Calculated properties

We ran SevenNet-l3i5 (machine-learned potential) on HfMo2TiO8 in P2/m (+1% uniaxial strain along [001]) and found that its energy relative to the unstrained cell is 0.395 meV/atom and its uniaxial stress, positive in tension is 1.060 GPa. We ran PBE+D3(BJ) on CdTeMoO$_{6}$ in No. 113 (ε$_{biax}$ = +2% in the (001) plane, all other strains zero) and found that its energy relative to the unstrained cell is 6.397 meV/atom and its mean in-plane stress, positive in tension is 3.434 GPa. When Fe$_{4}$CoNi in No. 38 (shear strain of +2.25% between the [010] and [100] directions) is calculated with MACE-MPA-0 (machine-learned potential), the energy relative to the unstrained cell is 2.414 meV/atom and the shear stress is 2.925 GPa. When ordered W$_{0.5}$Mo$_{0.5}$O$_{3}$ in No. 139 (-1.5% (100) biaxial strain) is calculated with PBEsol, the energy relative to the unstrained cell is 8.546 meV/atom and the mean in-plane stress, positive in tension is -6.361 GPa. When InAl$_{2}$N$_{3}$ in No. 36 (uniaxial [001] strain of -0.75%) is calculated with PBEsol, the energy relative to the unstrained cell is 0.502 meV/atom and the uniaxial stress, positive in tension is -1.682 GPa. We ran MACE-MPA-0 (machine-learned potential) on chalcopyrite BeSiN$_{2}$ in No. 122 (uniaxial [001] strain of +0.8%) and found that its energy relative to the unstrained cell is 0.515 meV/atom and its uniaxial stress, positive in tension is 2.454 GPa. We ran PBEsol on yttrium lutetium aluminum oxide (YLuAl₂O₆) in P-3m1 (-3.6% isotropic strain within the (0001) plane) and found that its energy relative to the unstrained cell is 26.22 meV/atom and its mean in-plane stress, positive in tension is -10.71 GPa. We ran PBE+D4 on InBP$_{2}$ in No. 115 (+3% (001) biaxial strain) and found that its energy relative to the unstrained cell is 15.27 meV/atom and its mean in-plane stress, positive in tension is 4.475 GPa. We ran HSE06 on GeScSb3S7 in P3m1 (-2% uniaxial strain along [0001]) (remark: doubtful: it includes the strain energy of another functional's geometry) and found that its energy relative to the unstrained cell is 3.673 meV/atom. We ran PBE on ordered Sn$_{0.125}$Si$_{0.375}$Ge$_{0.5}$ in No. 115 (uniaxial [001] strain of +0.8%) and found that its energy relative to the unstrained cell is 0.428 meV/atom and its uniaxial stress, positive in tension is 0.732 GPa. When ordered Ge$_{0.25}$Si$_{0.75}$ in No. 115 (+1.2% (100) biaxial strain) is calculated with PBEsol, the energy relative to the unstrained cell is 3.521 meV/atom and the mean in-plane stress, positive in tension is 2.271 GPa. We ran LDA on ordered Mg$_{0.5}$Zn$_{0.5}$O in No. 166 (uniaxial ε_[0001] = -3%, ε$_{⊥}$ = 0) and found that its energy relative to the unstrained cell is 9.319 meV/atom and its uniaxial stress, positive in tension is -10.90 GPa.